First-principles data

* fcc metallic silver, +4.5% shear, axes [001] and [110]: GGA-PBE calculated E_g 0.00 eV; vs experiment: unstrained Ag (Fm-3m): band gap = 0 eV (a metal, no gap)
* SrB2SnO6 (R-3), keeping the CaB2SnO6 lattice: DFT-LDA calculated E_g 4.26 eV
* Al2PSb (P-4m2), on the lattice of Al2PAs: HSE calculated E_g 0.93 eV
* InGaAlN3 (P3m1), under biaxial strain of -0.8% in the (0001) plane: RPBE calculated E_g 0.95 eV